Calculations on tetragonal NiSiZn (P42/mmc) with DFT-LDA yield a computed band gap of 0.00 eV.

Calculations on tetragonal GaNa2S4Sc (I-4) with GW (G₀W₀@PBEsol) yield a computed band gap of 4.64 eV.

Calculations on Te4AsP3I4 (P3m1) with HSE06+D3 yield a computed band gap of 1.27 eV.

With DFT-LDA, we obtain for tetragonal MgO4Se (I-4) (-0.75% biaxial strain in the (001) plane) a computed band gap of 4.15 eV.